o-hafnium oxide [Pca21, #29], C_O center, charge +3, spin 1/2, on the O site with 4 Hf at a mean 2.18 Å, about C1 symmetry, nucleus: O with 4 Hf at 2.11 to 2.33 Å, 2.71 Å from the atom with the most spin / r2SCAN on HSE06 geometries (remark: the electron may be partly the host's own) / ¹⁷O NQCC -0.81 MHz / spin-up minus spin-down electron count in the atom's Voronoi cell 0.040 electrons
alpha-quartz silica [P3221, #154], Ge_Si–O_i pair, charge -1, spin 1/2, about C1 symmetry, nucleus: O with 1 Si at 1.79 Å, 1 Ge at 1.81 Å and 1 O at 2.04 Å, part of the defect, 2.04 Å from the atom with the most spin / r2SCAN on HSE06 geometries / ¹⁷O NQCC 7.04 MHz / spin-up minus spin-down electron count in the atom's Voronoi cell 0.474 electrons
sapphire (alumina), Ge_Al center, charge 0, spin 1/2, about C3 symmetry, nucleus: O with 4 Al at 1.84 to 1.99 Å, 4.18 Å from the atom with the most spin, mean of 3 alike / r2SCAN on HSE06 geometries (remark: this charge is never the stable one) / ¹⁷O NQCC 2.09 MHz / spin-up minus spin-down electron count in the atom's Voronoi cell 0.006 electrons
ordered Hf0.5Zr0.5O2 [Pc, #7], Fe_Hf center, polar orthorhombic phase, Hf and Zr in alternate (001) planes, charge 0, spin 3, about C1 symmetry, nucleus: O with 2 Zr at 2.02 to 2.15 Å and 1 Fe at 2.03 Å, 2.03 Å from the atom with the most spin / HSE06 (remark: a lower, rearranged state exists; the sign means little, as η is near 1) / ¹⁷O NQCC -2.05 MHz / nuclear quadrupole coupling asymmetry η 0.96